We ran PBEsol on rescaled r²SCAN geometries on the bound F–vacancy pair, with the vacancy on the C site, in hexagonal WC (P-6m2) (F next to 6 W and 8 C) (remark: not checked against measurements) and found that its binding energy of interstitial fluorine to the vacancy excluding ZPE (positive for attraction) is 4.48 eV and its vacancy trap binding energy for the fluorine interstitial (attraction positive, r2SCAN ZPVE included) is 4.54 eV.